Formula & Space group & Case & Theory & Result \\
\hline
AgCd2InS4 & #31 & temperature: 600, bands: hse06, carriers: holes, doping: 19 & AMSET without the carriers' screening of phonons (r2SCAN's bands fitted to HSE06's, with spin-orbit coupling) & mobility of holes at 600 K by AMSET 5 cm²/(V s); mobility of holes at 600 K by AMSET along the second-best axis 5 cm²/(V s); share of polar phonons in the pure crystal's scattering of holes at 600 K 91 %; rate at which polar phonons scatter holes in the pure crystal at 600 K 236.0 per ps; mobility with 10¹⁹ holes per cm³ at 600 K by AMSET 4 cm²/(V s); conductivity with 10¹⁹ holes per cm³ at 600 K by AMSET 7 S/cm \\
ZrS2 & #164 & - & AMSET without the carriers' screening of phonons (r2SCAN's bands fitted to HSE06's, with spin-orbit coupling) & mobility of holes at 600 K by AMSET 11 cm²/(V s); Seebeck coefficient with 10¹⁹ holes per cm³ at 600 K by AMSET 379 μV/K; mobility of holes at 600 K by AMSET along the second-best axis 4 cm²/(V s); rate at which polar phonons scatter holes in the pure crystal at 600 K 236.3 per ps; share of polar phonons in the pure crystal's scattering of holes at 600 K 92 %; conductivity with 10¹⁹ holes per cm³ at 600 K by AMSET 15 S/cm \\
tetragonal AgGaS2 & - & - & AMSET without the carriers' screening of phonons (r2SCAN's bands fitted to HSE06's, with spin-orbit coupling) & mobility of holes at 600 K by AMSET 6 cm²/(V s); peak power factor with holes at 600 K by AMSET 10.2 μW/(cm K²); Seebeck coefficient with 10¹⁹ holes per cm³ at 600 K by AMSET 481 μV/K; peak figure of merit with holes at 600 K for an assumed lattice 0.42; mobility of holes at 600 K by AMSET along the second-best axis 6 cm²/(V s); rate at which polar phonons scatter holes in the pure crystal at 600 K 206.3 per ps \\
Y2TeS2 & #71 & - & AMSET without the carriers' screening of phonons (r2SCAN's bands fitted to HSE06's, with spin-orbit coupling) & mobility of holes at 600 K by AMSET 9 cm²/(V s); peak power factor with holes at 600 K by AMSET 5.3 μW/(cm K²); Seebeck coefficient with 10¹⁹ holes per cm³ at 600 K by AMSET 384 μV/K; peak figure of merit with holes at 600 K for an assumed lattice 0.27; mobility of holes at 600 K by AMSET along the second-best axis 6 cm²/(V s); rate at which polar phonons scatter holes in the pure crystal at 600 K 280.0 per ps \\
Sn2SiTe6 & #15 & - & AMSET without the carriers' screening of phonons (r2SCAN's bands fitted to HSE06's, with spin-orbit coupling) & mobility of holes at 600 K by AMSET 14 cm²/(V s); Seebeck coefficient with 10¹⁹ holes per cm³ at 600 K by AMSET 325 μV/K; mobility of holes at 600 K by AMSET along the second-best axis 11 cm²/(V s); rate at which polar phonons scatter holes in the pure crystal at 600 K 125.9 per ps; share of polar phonons in the pure crystal's scattering of holes at 600 K 82 %; conductivity with 10¹⁹ holes per cm³ at 600 K by AMSET 18 S/cm \\
Sr3TaSb3O & #62 & temperature: 600, carriers: holes, doping: 19 & AMSET, without screening, in r2SCAN with spin-orbit coupling & mobility of holes at 600 K by AMSET 5 cm²/(V s); Seebeck coefficient with 10¹⁹ holes per cm³ at 600 K by AMSET 398 μV/K; peak power factor with holes at 600 K by AMSET 2.9 μW/(cm K²) \\
CdAl4Sb4S & #82 & temperature: 600, bands: hse06, carriers: holes, doping: 19 & AMSET without the carriers' screening of phonons (r2SCAN's bands fitted to HSE06's, with spin-orbit coupling) & mobility of holes at 600 K by AMSET 25 cm²/(V s); mobility of holes at 600 K by AMSET along the second-best axis 27 cm²/(V s); share of polar phonons in the pure crystal's scattering of holes at 600 K 88 %; rate at which polar phonons scatter holes in the pure crystal at 600 K 60.3 per ps; mobility with 10¹⁹ holes per cm³ at 600 K by AMSET 17 cm²/(V s); conductivity with 10¹⁹ holes per cm³ at 600 K by AMSET 28 S/cm \\
LiInO2 & #141 & - & AMSET without the carriers' screening of phonons (r2SCAN's bands fitted to HSE06's, with spin-orbit coupling) & mobility of holes at 600 K by AMSET 3 cm²/(V s); peak power factor with holes at 600 K by AMSET 6.1 μW/(cm K²); Seebeck coefficient with 10¹⁹ holes per cm³ at 600 K by AMSET 500 μV/K; peak figure of merit with holes at 600 K for an assumed lattice 0.29; mobility of holes at 600 K by AMSET along the second-best axis 4 cm²/(V s); rate at which polar phonons scatter holes in the pure crystal at 600 K 475.8 per ps \\
zinc-blende InP & F-43m & temperature: 600, bands: hse06, carriers: holes, doping: 19 & AMSET without the carriers' screening of phonons (r2SCAN's bands fitted to HSE06's, without spin-orbit coupling) & mobility of holes at 600 K by AMSET 55 cm²/(V s); mobility of holes at 600 K by AMSET along the second-best axis 55 cm²/(V s); share of polar phonons in the pure crystal's scattering of holes at 600 K 89 %; rate at which polar phonons scatter holes in the pure crystal at 600 K 60.5 per ps; mobility with 10¹⁹ holes per cm³ at 600 K by AMSET 40 cm²/(V s); conductivity with 10¹⁹ holes per cm³ at 600 K by AMSET 64 S/cm \\
Sr2CuGaO3S & #129 & - & AMSET without the carriers' screening of phonons (r2SCAN's bands fitted to HSE06's, with spin-orbit coupling) & mobility of holes at 600 K by AMSET 3 cm²/(V s); peak power factor with holes at 600 K by AMSET 3.0 μW/(cm K²); Seebeck coefficient with 10¹⁹ holes per cm³ at 600 K by AMSET 434 μV/K; peak figure of merit with holes at 600 K for an assumed lattice 0.17; mobility of holes at 600 K by AMSET along the second-best axis 5 cm²/(V s); rate at which polar phonons scatter holes in the pure crystal at 600 K 378.4 per ps \\
ZnGaPS & #160 & - & AMSET without the carriers' screening of phonons (r2SCAN's bands fitted to HSE06's, with spin-orbit coupling) & mobility of holes at 600 K by AMSET 33 cm²/(V s); peak power factor with holes at 600 K by AMSET 16.8 μW/(cm K²); Seebeck coefficient with 10¹⁹ holes per cm³ at 600 K by AMSET 393 μV/K; peak figure of merit with holes at 600 K for an assumed lattice 0.64; mobility of holes at 600 K by AMSET along the second-best axis 46 cm²/(V s); rate at which polar phonons scatter holes in the pure crystal at 600 K 90.6 per ps \\
In2Te2S & R3m & temperature: 600, bands: hse06, carriers: holes, doping: 19 & AMSET without the carriers' screening of phonons (r2SCAN's bands fitted to HSE06's, with spin-orbit coupling) & mobility of holes at 600 K by AMSET 19 cm²/(V s); mobility of holes at 600 K by AMSET along the second-best axis 28 cm²/(V s); share of polar phonons in the pure crystal's scattering of holes at 600 K 76 %; rate at which polar phonons scatter holes in the pure crystal at 600 K 141.6 per ps; mobility with 10¹⁹ holes per cm³ at 600 K by AMSET 17 cm²/(V s); conductivity with 10¹⁹ holes per cm³ at 600 K by AMSET 27 S/cm \\
HgBeS2 & #122 & - & AMSET without the carriers' screening of phonons (r2SCAN's bands fitted to HSE06's, with spin-orbit coupling) & mobility of holes at 600 K by AMSET 4 cm²/(V s); peak power factor with holes at 600 K by AMSET 9.5 μW/(cm K²); Seebeck coefficient with 10¹⁹ holes per cm³ at 600 K by AMSET 479 μV/K; peak figure of merit with holes at 600 K for an assumed lattice 0.39; mobility of holes at 600 K by AMSET along the second-best axis 4 cm²/(V s); rate at which polar phonons scatter holes in the pure crystal at 600 K 364.0 per ps \\
stannite Cu2ZnSiTe4 & - & - & AMSET without the carriers' screening of phonons (r2SCAN's bands fitted to HSE06's, with spin-orbit coupling) & mobility of holes at 600 K by AMSET 122 cm²/(V s); peak power factor with holes at 600 K by AMSET 29.9 μW/(cm K²); Seebeck coefficient with 10¹⁹ holes per cm³ at 600 K by AMSET 345 μV/K; peak figure of merit with holes at 600 K for an assumed lattice 1.04; mobility of holes at 600 K by AMSET along the second-best axis 120 cm²/(V s); rate at which polar phonons scatter holes in the pure crystal at 600 K 29.1 per ps \\
SnP2Se3S3 & #146 & - & AMSET without the carriers' screening of phonons (r2SCAN's bands fitted to HSE06's, with spin-orbit coupling) & mobility of holes at 600 K by AMSET 7 cm²/(V s); Seebeck coefficient with 10¹⁹ holes per cm³ at 600 K by AMSET 484 μV/K; mobility of holes at 600 K by AMSET along the second-best axis 10 cm²/(V s); rate at which polar phonons scatter holes in the pure crystal at 600 K 209.6 per ps; share of polar phonons in the pure crystal's scattering of holes at 600 K 86 %; conductivity with 10¹⁹ holes per cm³ at 600 K by AMSET 9 S/cm \\
Ag4SiO4 & #86 & - & AMSET without the carriers' screening of phonons (r2SCAN's bands fitted to HSE06's, with spin-orbit coupling) & mobility of holes at 600 K by AMSET 4 cm²/(V s); peak power factor with holes at 600 K by AMSET 5.5 μW/(cm K²); Seebeck coefficient with 10¹⁹ holes per cm³ at 600 K by AMSET 464 μV/K; peak figure of merit with holes at 600 K for an assumed lattice 0.28; mobility of holes at 600 K by AMSET along the second-best axis 5 cm²/(V s); rate at which polar phonons scatter holes in the pure crystal at 600 K 288.3 per ps \\
Cd4Te2SeS & #121 & - & AMSET without the carriers' screening of phonons (r2SCAN's bands fitted to HSE06's, with spin-orbit coupling) & mobility of holes at 600 K by AMSET 20 cm²/(V s); peak power factor with holes at 600 K by AMSET 7.8 μW/(cm K²); Seebeck coefficient with 10¹⁹ holes per cm³ at 600 K by AMSET 341 μV/K; peak figure of merit with holes at 600 K for an assumed lattice 0.32; mobility of holes at 600 K by AMSET along the second-best axis 24 cm²/(V s); rate at which polar phonons scatter holes in the pure crystal at 600 K 126.5 per ps \\
ordered ZnSe0.8S0.2 & #160 & - & AMSET without the carriers' screening of phonons (r2SCAN's bands fitted to HSE06's, with spin-orbit coupling) & mobility of holes at 600 K by AMSET 14 cm²/(V s); peak power factor with holes at 600 K by AMSET 6.7 μW/(cm K²); Seebeck coefficient with 10¹⁹ holes per cm³ at 600 K by AMSET 351 μV/K; peak figure of merit with holes at 600 K for an assumed lattice 0.24; mobility of holes at 600 K by AMSET along the second-best axis 20 cm²/(V s); rate at which polar phonons scatter holes in the pure crystal at 600 K 138.3 per ps \\
Tl2GeS3 & #2 & temperature: 600, carriers: holes, doping: 19 & AMSET, without screening, in r2SCAN with spin-orbit coupling & mobility of holes at 600 K by AMSET 2 cm²/(V s); Seebeck coefficient with 10¹⁹ holes per cm³ at 600 K by AMSET 481 μV/K; peak power factor with holes at 600 K by AMSET 4.4 μW/(cm K²) \\
wurtzite ZnS & - & - & AMSET without the carriers' screening of phonons (r2SCAN's bands fitted to HSE06's, with spin-orbit coupling) & mobility of holes at 600 K by AMSET 8 cm²/(V s); peak power factor with holes at 600 K by AMSET 13.2 μW/(cm K²); Seebeck coefficient with 10¹⁹ holes per cm³ at 600 K by AMSET 454 μV/K; peak figure of merit with holes at 600 K for an assumed lattice 0.45; mobility of holes at 600 K by AMSET along the second-best axis 9 cm²/(V s); rate at which polar phonons scatter holes in the pure crystal at 600 K 189.8 per ps \\
ordered Mg0.25Cd0.75Se & #215 & temperature: 600, bands: hse06, carriers: holes, doping: 19 & AMSET without the carriers' screening of phonons (r2SCAN's bands fitted to HSE06's, without spin-orbit coupling) & mobility of holes at 600 K by AMSET 7 cm²/(V s); mobility of holes at 600 K by AMSET along the second-best axis 7 cm²/(V s); share of polar phonons in the pure crystal's scattering of holes at 600 K 92 %; rate at which polar phonons scatter holes in the pure crystal at 600 K 261.7 per ps; mobility with 10¹⁹ holes per cm³ at 600 K by AMSET 6 cm²/(V s); conductivity with 10¹⁹ holes per cm³ at 600 K by AMSET 10 S/cm \\
Mg3HgSe4 & P-43m & - & AMSET without the carriers' screening of phonons (r2SCAN's bands fitted to HSE06's, with spin-orbit coupling) & mobility of holes at 600 K by AMSET 4 cm²/(V s); peak power factor with holes at 600 K by AMSET 6.4 μW/(cm K²); Seebeck coefficient with 10¹⁹ holes per cm³ at 600 K by AMSET 473 μV/K; peak figure of merit with holes at 600 K for an assumed lattice 0.30; mobility of holes at 600 K by AMSET along the second-best axis 4 cm²/(V s); rate at which polar phonons scatter holes in the pure crystal at 600 K 330.0 per ps \\
MgIn2Te4 & #82 & - & AMSET without the carriers' screening of phonons (r2SCAN's bands fitted to HSE06's, with spin-orbit coupling) & mobility of holes at 600 K by AMSET 20 cm²/(V s); peak power factor with holes at 600 K by AMSET 11.9 μW/(cm K²); Seebeck coefficient with 10¹⁹ holes per cm³ at 600 K by AMSET 398 μV/K; peak figure of merit with holes at 600 K for an assumed lattice 0.51; mobility of holes at 600 K by AMSET along the second-best axis 19 cm²/(V s); rate at which polar phonons scatter holes in the pure crystal at 600 K 117.1 per ps \\
BeCdSi2As4 & #82 & - & AMSET without the carriers' screening of phonons (r2SCAN's bands fitted to HSE06's, with spin-orbit coupling) & mobility of holes at 600 K by AMSET 114 cm²/(V s); peak power factor with holes at 600 K by AMSET 33.9 μW/(cm K²); Seebeck coefficient with 10¹⁹ holes per cm³ at 600 K by AMSET 369 μV/K; peak figure of merit with holes at 600 K for an assumed lattice 1.01; mobility of holes at 600 K by AMSET along the second-best axis 119 cm²/(V s); rate at which polar phonons scatter holes in the pure crystal at 600 K 25.5 per ps \\